First-principles data

Fe3Co2Mn (space group P4/mmm), -1% (001) biaxial strain by GGA-PBE -> electronic DOS in a window of about ±0.2 eV centered on the Fermi energy 0.899 states/eV per atom, spin polarisation of the electronic states near the Fermi level 8.55 %, maximum site-projected spin moment 2.750 μ_B, strain energy 1.824 meV/atom, mean in-plane normal stress in the tension-positive convention -2.278 GPa
CoCuAl3 (space group P3m1), -2% biaxial strain in the (11-20) plane by GGA-PBEsol -> lattice parameter a 3.991 Å, lattice parameter c 4.798 Å, density 5.025 g/cm^3, mean nearest-neighbour distance 2.367 Å, d_min(Al–first shell) 2.335 Å, longest Al–X distance (X = first-shell neighbor) 3.061 Å
Fe2P-type Pd2Ge, +1.5% (0001) biaxial strain by PET-OMAD-S (machine-learned potential) -> strain energy 1.116 meV/atom, mean in-plane normal stress in the tension-positive convention 0.623 GPa
In4AlN5 (space group R3m) by optB88-vdW -> volume 15.2 Å3/atom
HfTiNb2C2N2 (space group P3m1), [11-20] axis strained uniaxially by +2% by AM05 -> volume 10.9 Å3/atom
ScAlGa2O6 (space group R3) by GGA-PBEsol -> hole effective mass (harmonic mean over directions) 2.088 m_e
Pb2ZrRuO6 (space group Fm-3m) by GGA-PBEsol -> density 8.978 g/cm^3, mean nearest-neighbour distance 2.144 Å, lattice parameter a 8.041 Å, mean bond length between the Pb site and its 12 nearest neighbours 2.843 Å
GeSnC (space group P3m1) by GGA-PBEsol -> DOS at the Fermi level 0.348 states/eV per atom